Crystal, Functional, Remark, Migration energy of the P–vacancy pair on Ru sites along [1-210] [eV], Migration energy of the P–vacancy pair on Ru sites along [10-1-4] [eV], Diffusion barrier of the P interstitial or interstitialcy along [1-210] [eV], Diffusion barrier of the P interstitial or interstitialcy along [10-1-4] [eV]
diffusion of P along the (20-21)[1-210] symmetric tilt GB in hcp Ru, DFT (PBEsol), the same calculation in r2SCAN missed its lab check, 1.37, 3.03, 1.26, 3.83